First-principles data

Within r2SCAN+rVV10 on rescaled PBEsol geometries, the (7 -1 1) surface of Co (space group Fm$\bar{3}$m, no. 225) (unreconstructed, vicinal to (100)) (remark: not checked against measurements) is found to have a surface energy of 2.98 J/m2. a free-standing (112) slab of tetragonal (P42/nmc) Hf$_{0.5}$Zr$_{0.5}$O$_{2}$ with 8 cation layers (indexed on a 3.6 × 3.6 × 5.2 Å cell, Hf and Zr in alternate planes, with 5 H2O taken up on each face per 37 Å² cell) was studied in one-shot HSE06 on r2SCAN+rVV10 orbitals and geometries (remark: the same calculation in r2SCAN+rVV10 missed its lab check; it may have no barrier to the lower form; only metastable), where its surface energy (mean of both faces, relative to the crystal and free H2O at 0 K) equals -0.57 J/m2. In the lab, W (Im-3m) shows a mean surface energy of 2.9 J/m² (crystal-vapour). Within RPBE on rescaled PBEsol geometries, the W (312) surface (space group Im$\bar{3}$m, no. 229) (unreconstructed, vicinal to (211)) (remark: not checked against measurements) is found to have a surface energy of 3.36 J/m2. Within HSE06 on r2SCAN+rVV10 geometries, a freestanding (010)-oriented ZrO$_{2}$ thin film 6 cation layers thick, cut from the ferroelectric orthorhombic Pca2_1 phase (polar axis c, at -1.5% biaxial strain, bare) (remark: not checked against measurements; it may have no barrier to the lower form; only metastable) is found to have a surface energy (mean of both faces, relative to the equally strained crystal) of 1.81 J/m2, an energy above the unstrained bulk P21/c phase of 570.4 meV per cation and a magnitude of the vacuum-level step across the film of 0.00 eV. a Pbcn SnO$_{2}$ (100) slab model (α-PbO$_{2}$ prototype, 2 cation layers, no substrate) (indexed on a 4.7 × 5.7 × 5.2 Å cell, bare) was studied in r2SCAN+rVV10 (remark: not checked against measurements), where its surface energy (mean of both faces) equals 2.04 J/m2, its ΔE vs. bulk rutile (P42/mnm) equals 1951.0 meV per cation, its energy of the bulk counterpart above bulk rutile (P42/mnm) equals 41.3 meV per cation and its magnitude of the vacuum-level step across the film equals 0.00 eV. a free-standing (101) slab of tetragonal (P42/nmc) HfO$_{2}$ with 5 cation layers (indexed on a 3.6 × 3.6 × 5.2 Å cell, with 4 × (O added as a peroxide) on each face per 45 Å² cell) was studied in PBEsol on r2SCAN+rVV10 geometries (remark: not checked against measurements; it may have no barrier to the lower form; only metastable), where its surface energy (mean of both faces, relative to the crystal and free O2 at 0 K) equals 1.91 J/m2 and its magnitude of the vacuum-level step across the film equals 0.01 eV. a substrate-free cubic CeO$_{2}$ film (Fm-3m fluorite phase, (100) orientation, 6 cation layers) (with 1 × (3 O replaced by 2 N) on each face per 29 Å² cell) was studied in r2SCAN on r2SCAN+rVV10 geometries (remark: not checked against measurements), where its surface energy (mean of both faces, relative to the crystal and free NH3 and H2O at 0 K) equals 4.42 J/m2, its energy relative to the bulk cubic (fluorite, Fm-3m) phase and free NH3 and H2O at 0 K equals 1355.3 meV per cation, its formation energy from the clean slab per 2 N substituted for 3 O (NH$_{3}$ consumed, H$_{2}$O released, negative if exothermic) equals 5.056 eV and its magnitude of the vacuum-level step across the film equals 0.00 eV. Within one-shot HSE06 on r2SCAN+rVV10 orbitals and geometries, free-standing GeO$_{2}$ in the rutile structure (P42/mnm, (110) slab, thickness = 4 cation layers) (2×1 cell, with 1 × (O replaced by 2 F) on each face per 36 Å² cell) (remark: not checked against measurements) is found to have a surface energy (mean of both faces, relative to the crystal and free HF and H2O at 0 K) of 0.39 J/m2, a ΔE vs. bulk rutile (P42/mnm) and free HF, H$_{2}$O, 0 K of 110.0 meV per cation, a reaction energy ΔE$_{r}$ of the pristine film with HF, releasing H$_{2}$O, per O replaced by 2 F (negative if favourable) of -1.415 eV and a ΔIP vs. bare film (bulk VBM reference, mean of both surfaces) of 0.59 eV.